Calculated properties

| formula | symmetry | functional | remark | electron effective mass m* [m₀] |
|---|---|---|---|---|
| PtSnS | Pca21, #29 | DFT (LDA) | - | 0.20 |
| CsCu2VS4 | Ama2, #40 | DFT-PBEsol | - | 3.02 |
| In3Ga3Sb2AsP3 | Cm, #8 | r²SCAN+D3(BJ)-ATM | - | 0.07 |
| KHBr2 | P63/mmc, #194 | rMGGAC | - | 0.47 |
| KLiSe6At2 | R3, #146 | AK13 | doubtful | 0.71 |
| Pb2BiSbSe5 | Cm | MS-B86bl | - | 0.16 |
| InSbO3 | R3m | AM05 | - | 0.42 |
| CsKZn2P2 | P-3m1 | DFT-r2SCAN | - | 0.44 |
| InB3N4 | P-4m2 | DFT-r2SCAN | - | 0.57 |
| FrScO2 | P63/mmc, #194 | r²SCAN+D3(BJ)-ATM | - | 0.40 |
| LaBiO4 | C2/c | r²SCAN+D4 | - | 0.43 |
| Li2NaInI4 | P2/m, #10 | MVS | - | 0.42 |
| Rb2CaMgSb2 | P-4m2 | AK13 | - | 0.39 |
| SrPb3Ga4O10 | P1 | MS-B86bl | - | 0.40 |
| TlHPbF6 | P1, #1 | DFT-r2SCAN | - | 0.78 |
| Al5P3As2 | I-4m2, #119 | DFT (LDA) | doubtful | 0.36 |